A (010)-oriented surface of FeCoB2 [Pmc21, No. 26] (7.8 Å thick film) was studied in SevenNet-l3i5 (machine-learned potential), where its specific surface energy equals 2.67 J m-2.